First-principles data

HSE06 hybrid DFT gives MoAl2Ba3O9 (space group P-3m1, trigonal) (under 6 GPa) a relative change in volume ΔV/V_0 of -3.566 %.